Calculated properties

TaLiTe2 (No. 194); PET-OMat-S (machine-learned potential); energy of formation -0.56 eV per atom
PdNaCsH2 (No. 107); M11-L; calculated band gap 0.22 eV
AlS (No. 166); r2SCAN+D3(BJ); volume 21.7 Å³ per atom
Cu2NiSc3 (No. 123); DFT (PBEsol); density of states within about 0.2 eV of the Fermi level 0.734 states/eV per atom; shear modulus (Hill average) 44.75 GPa; Young's modulus (Hill average) 117.6 GPa; elastic constant C11 154.8 GPa; elastic constant C12 82.79 GPa; elastic constant C13 80.14 GPa